Compound & Space group & Functional & Specific surface energy [J/m²] \\
\hline
Mo$_{2}$Pt(010) surface & #63 & r2SCAN & 2.32 \\